Calculated properties

HSE06 on r2SCAN+rVV10 geometries predicts that brookite TiO2 with 1 Te for Ti in 16 formula units (stress-free) (remark: the same calculation in r2SCAN+rVV10 missed its lab check; these methods wrongly put other TiO2 phases below rutile; the brookite cell's phonons weren't tested) has an energy relative to rutile of -45.4 meV per formula unit.
r2SCAN gives an O atom (bonded to 2 In and 2 Zn; 3.38 Å from the defect) at an O vacancy holding one H (charge -1; as H on metal; the missing O was bonded to 1 In, 2 Ga and 1 Zn; nearest metals Ga at 1.8 Å, In at 2.0 Å, In at 2.2 Å, Zn at 2.5 Å and In at 3.2 Å) in amorphous 1:2:1 indium-gallium-zinc oxide (remark: such values missed their lab check; a learned potential made the glass; the structure isn't a minimum in HSE06; metals trap two of the electrons, and in HSE06 such forms are almost never as stable as charge +1; the sign means little, as η is near 1) a ¹⁷O quadrupolar coupling constant C_Q of -1.78 MHz and a η (EFG) of 0.96.
ωB97M-V//ωB97X-D3(BJ) predicts that gaseous LaCl2(SMe) (name: dichloro(methanethiolato)lanthanum) has a proportion of S 3p character in the vertically ionised molecular orbital of 82 %, a proportion of La 5d character in the vertically ionised molecular orbital of 9 %, a proportion of H 1s character in the vertically ionised molecular orbital of 5 % and a r$_{rms}$ (ionized orbital, vertical ionization) of 1.5 Å.
PBEsol on rescaled r2SCAN geometries predicts that a single N atom inserted into amorphous Ta$_4$N$_5$ (one simulation cell, energetically preferred site, four Ta atoms at 1.98, 1.99, 2.05 and 2.07 Å, ZPE neglected) (remark: not checked against measurements; a learned potential made the glass) has an E$_{sol}$ (most stable site, per atom, vs. N$_2$ gas) of -1.75 eV.
harmonic transition-state theory on RPBE//rev-vdW-DF2 gives MoI* dissociation to Mo* and I* on the Si-terminated Mo$_3$Si(110) surface a log10(k$_f$/s⁻¹) at 200 °C of 1.9, a log10(k$_f$/s⁻¹) at 300 °C of 3.7, a log10(k$_f$/s⁻¹) at 400 °C of 5.0 and a base-10 logarithm of the per-site reverse rate constant in s⁻¹ at 300 °C and unit coverages of 11.3.
HSE06-D3(BJ)//r2SCAN+rVV10 predicts that the etch step (*Ge)2(*SiCl)GeCl + HCl(g) → (*Ge)2GeCl2 + *SiHCl (HCl breaking the Ge-Si dimer bond) on Cl-terminated Si$_{0.5}$Ge$_{0.5}$(100)-(2×1) with one Cl per dimer atom (reacting Ge initially bonded to Cl (2.16 Å), Ge (2.44 Å), Ge (2.45 Å) and Si (2.47 Å), breaking the 2.47 Å bond, cell area 1.22 nm²) (remark: not checked against measurements; one random arrangement of the alloy) has an adsorption energy of the pre-reaction complex (negative if exothermic) of -0.18 eV and a product energy minus the sum of the isolated reactant energies of 0.09 eV.
PBE0-D3(BJ)//ωB97X-D3(BJ) gives gaseous Ti(OtBu) (name: (tert-butoxo)titanium) (remark: not checked against measurements; a ground state's spin is unsure) an IE_v of 5.78 eV, an AIE (cation rearranges) of 5.87 eV, an electron affinity at the fixed neutral geometry of 0.63 eV and an EA (adiabatic) of 0.81 eV.
r2SCAN+rVV10 predicts that the reaction Cl* + aniline → NHPh* + HCl on α-cristobalite SiO2(101) with 4.9 Cl per nm² (1.63 nm² cell) (remark: not checked against measurements) has an E(adsorbed products) − E(separated reactants) of -0.21 eV, a net reaction energy with reactants and products at infinite separation of 0.10 eV and a desorption energy of the gaseous by-product of 0.31 eV.